First-principles data

PBEsol on HSE06 geometries gives Al on Si's site in beta-Si3N4 (space group P63/m) (charge 0, spin 1/2, about Cs symmetry, nucleus: Si with 4 N at 1.72 to 1.74 Å, 4.31 Å from the atom with the most spin, mean of 2 alike) (remark: the isotropic part lacks core polarization) an isotropic ²⁹Si hyperfine coupling a of 1.59 MHz and an axial ²⁹Si hyperfine coupling b (A∥ = a + 2b) of -0.09 MHz.
DD-PBE0 on HSE06 geometries predicts that H<sub>i</sub> in Si (silicon) (charge 0, spin 1/2, about D3d symmetry, nucleus: Si with 4 Si at 2.35 to 2.36 Å, 5.69 Å from the atom with the most spin, mean of 6 alike) (remark: this charge is never the stable one; probably depends on the cell's size; the isotropic part lacks core polarization) has an isotropic ²⁹Si hyperfine coupling a of -25.8 MHz and an axial ²⁹Si hyperfine coupling b (A∥ = a + 2b) of -0.81 MHz.
DD-PBE0 on HSE06 geometries gives the V<sub>C</sub>–V<sub>Si</sub> pair in 4H-silicon carbide (4H polytype, charge 0, spin 1, on the hexagonal site of Si and the quasi-cubic site of C, about Cs symmetry, nucleus: Si with 4 C at 1.83 to 1.90 Å, 1.83 Å from the atom with the most spin, mean of 2 alike) (remark: the ground state is unsure; the isotropic part lacks core polarization) an isotropic ²⁹Si hyperfine coupling a of 8.47 MHz and an axial ²⁹Si hyperfine coupling b (A∥ = a + 2b) of -0.38 MHz.
DD-PBE0 on HSE06 geometries predicts that interstitial B in α-quartz SiO2 (space group P3221) (charge +2, spin 1/2, about C1 symmetry, nucleus: Si with 4 O at 1.56 to 1.71 Å and 1 B at 2.33 Å, 2.33 Å from the atom with the most spin) (remark: this charge is never the stable one; the isotropic part lacks core polarization) has an isotropic ²⁹Si hyperfine coupling a of -7.29 MHz and an axial ²⁹Si hyperfine coupling b (A∥ = a + 2b) of -0.57 MHz.